Computed values

compound, space group, method, high-frequency dielectric constant ε_∞ (r2SCAN)
triclinic Sc₃In₃N₂O₂F₂₀, P1, DFT (r2SCAN), 2.32